DFT results

Compound, Space group, Case, Functional, Remark, Result
Na2SeO(110) surface, "P4/mmm, tetragonal", 4.1 Å slab, PBE, -, average DOS within approximately ±0.2 eV of the Fermi level 1.050 states/eV per atom
Fe, Fm-3m, -, LDA, doubtful, average DOS within approximately ±0.2 eV of the Fermi level 1.603 states/eV per atom; mean carrier speed at the Fermi energy 3.804 10⁵ m/s
MnP-type NiGe(100) surface, -, 10.8 Å slab, PBE, -, average DOS within approximately ±0.2 eV of the Fermi level 0.460 states/eV per atom
TaN, "P6_3/mmc, hexagonal", -, PBEsol, -, average DOS within approximately ±0.2 eV of the Fermi level 0.260 states/eV per atom
TaHfC2(110) surface, "P4/mmm, tetragonal", 9.1 Å slab, BLYP, -, average DOS within approximately ±0.2 eV of the Fermi level 0.226 states/eV per atom
Li5Mg, P-6m2, "(11-20) surface, 7.7 Å film", PBEsol, -, average DOS within approximately ±0.2 eV of the Fermi level 0.471 states/eV per atom
MoTi(100) surface, "Cmmm, orthorhombic", 7.8 Å slab, r2SCAN, -, average DOS within approximately ±0.2 eV of the Fermi level 1.166 states/eV per atom
fluorite-type LuH2(111) surface, -, 14.5 Å slab, PBE, -, average DOS within approximately ±0.2 eV of the Fermi level 0.161 states/eV per atom